Calculated properties

At the level of a mean-field microkinetic model on r2SCAN+rVV10//rev-vdW-DF2 (worse than guessing on published processes), thermal ALD of TiSi2 on Si-terminated C49-TiSi2(021) (axes a < c < b) from Ti(N(CH3)2)3Cp, then Si2H6 (doses: 10 Pa for 2 s then 100 Pa for 10 s, with 5 s purges) (remark: this model missed its lab check; the model has no sink for the precursor's carbon, so any that stays limits growth; no growth of TiSi2, with solid Si3N4 favoured; that may be false, as this functional puts deposition too far uphill) shows a net Si growth per cycle (100 °C) of 0.00 atoms/nm² and a net Ti growth per cycle (100 °C) of 0.00 atoms/nm².